Calculated properties

With r²SCAN, we obtain for tetragonal AlN3ScY (I4mm, No. 107) (under an applied pressure of 12 GPa) a calculated band gap Eg of 0.7 eV.
With PBE, we obtain for trigonal Co3Ni2Ru (P-3m1, No. 164) a calculated band gap Eg of 0.0 eV.